AlN(000-1) under H coverage, neutral Sc atom on Al's site, H on three top atoms in four, 1.00 nm² cell | r2SCAN+rVV10 (remark: this method missed its lab check) | segregation energy from the sixth atomic layer to the second atomic layer (negative if favourable): 0.04 eV | segregation energy from the sixth atomic layer to the fourth atomic layer (negative if favourable): -0.22 eV